TaNb2N5 [Cmc2_1] | PBE0+SOC | Ta3N5–Nb3N5 mixing energy (Cmcm endmembers as reference) 2.804 meV/atom